DFT results

Crystal; System; Functional; Remark; log10 k at 100 °C (high-pressure limit, k in cm³ molecule⁻¹ s⁻¹); log10 k at 200 °C (high-pressure limit, k in cm³ molecule⁻¹ s⁻¹); log10 k at 300 °C (high-pressure limit, k in cm³ molecule⁻¹ s⁻¹); log10 k at 400 °C (high-pressure limit, k in cm³ molecule⁻¹ s⁻¹)
homogeneous gas reaction in which WF₆ and BCl₃ swap ligands to yield WClF₅ and BCl₂F; -; transition-state theory with Eckart tunneling on PBE0-D3(BJ)//ωB97X-D3(BJ); not checked against measurements; -25.5; -23.0; -21.4; -20.2
gas-phase reaction HfI4 + Si(NH2)(OSiH3)3 → Hf(NHSi(OSiH3)3)I3 + HI; "second reactant: a molecular model of an amino group on oxide; surface modeled: silicon oxynitride"; transition-state theory with Eckart tunneling on r²SCAN-D4//ωB97X-D3(BJ); "not checked against measurements; the pair has a much lower bound form, so the molecule may stay on the site instead; another of the model's groups binds in the highest saddle, which may lie too low"; -22.0; -21.0; -20.3; -19.8